Calculated properties

| crystal | case | functional | Δμ$_z$ per cell (TS − initial surface, z pointing out of the surface) [e Å] | transition-state Hirshfeld charge of the reacting chlorine atom [e] | transition-state Hirshfeld charge of the reacting hydrogen atom [e] | shift in the out-of-plane dipole per cell relative to the pre-step surface (positive toward vacuum, after reaction and loss of any volatile product) [e Å] |
|---|---|---|---|---|---|---|
| Si(111) with a monolayer of H (one on each outermost Si atom) | etch step (*Si)SiHCl2 + HCl(g) → *SiH + SiHCl3(g) (HCl breaking the last Si-Si back bond), in-plane cell area of 1.15 nm² | r2SCAN+rVV10 | -0.28 | -0.20 | -0.02 | 0.16 |